First-principles data

crystal, case, method, remark, BDE(0 K) [eV]
splitting of a free AlCl3(C2H4) molecule into neutral AlCl2(C2H4) and Cl fragments, -, ωB97M-V//ωB97X-D3(BJ), not checked against measurements, 4.47
gas-phase dissociation 4-FC6H4NH2 → C6H6N (SMILES Nc1cc[c]cc1) + F, parent molecule: 4-fluoroaniline, ωB97M-V//ωB97X-D3(BJ), not checked against measurements, 5.51
gas-phase dissociation ZnH(OMe) → Zn(OMe) + H, -, r2SCAN-D4//ωB97X-D3(BJ), not checked against measurements, 3.36
splitting of a free ZnBrI molecule into neutral ZnBr and I fragments, -, r2SCAN-D4//ωB97X-D3(BJ), not checked against measurements, 3.21
gas-phase dissociation AlMe2(SH) → AlMe(SH) + CH3, -, CCSD(T)//ωB97X-D3(BJ), not checked against measurements, 3.52
gas-phase dissociation MeOCH2CH2OMe → CH2OMe + CH2OMe, "parent molecule: 1,2-dimethoxyethane", ωB97M-V//ωB97X-D3(BJ), not checked against measurements, 3.46
splitting of a free YBr2(NH2) molecule into neutral YBr(NH2) and Br fragments, -, PBE0-D3(BJ)//ωB97X-D3(BJ), not checked against measurements, 4.70
Mo(PF3)5 → Mo(PF3)4 + PF3 (gas phase), -, r2SCAN-D4//ωB97X-D3(BJ), not checked against measurements, 1.71
gas-phase dissociation Hf(OMe)3(SMe) → Hf(OMe)3 + SMe, -, PBE0-D3(BJ)//ωB97X-D3(BJ), not checked against measurements, 3.78
splitting of a free SiBr3I molecule into neutral SiBr3 and I fragments, -, r2SCAN-D4//ωB97X-D3(BJ), not checked against measurements, 2.82
splitting of a free IrOCl4 molecule into neutral IrCl4 and O fragments, -, CCSD(T)//ωB97X-D3(BJ), not checked against measurements; some of this molecule's thresholds have a large triples correction, 3.12
gas-phase dissociation Hguan → guan + H, "parent molecule: N,N'-diisopropyl-N'',N''-dimethylguanidine, guan: the neutral radical of the N,N'-diisopropyl-2-dimethylamidoguanidinato ligand", ωB97M-V//ωB97X-D3(BJ), not checked against measurements, 4.13
CH2SiH3 → SiH3 + CH2 (gas phase), parent molecule: silylmethyl radical, CCSD(T)//ωB97X-D3(BJ), not checked against measurements, 4.13
splitting of a free FeOBr2 molecule into neutral FeBr2 and O fragments, -, r2SCAN-D4//ωB97X-D3(BJ), not checked against measurements, 3.35
splitting of a free CF2BrCF2Br molecule into neutral CF2BrCF2 and Br fragments, "parent molecule: 1,2-dibromotetrafluoroethane", ωB97M-V//ωB97X-D3(BJ), not checked against measurements, 2.82
LuH → Lu + H (gas phase), -, CCSD(T)//ωB97X-D3(BJ), "not checked against measurements; includes a large, rough spin-orbit shift; an atom's spin-orbit lowering may be too small", 3.16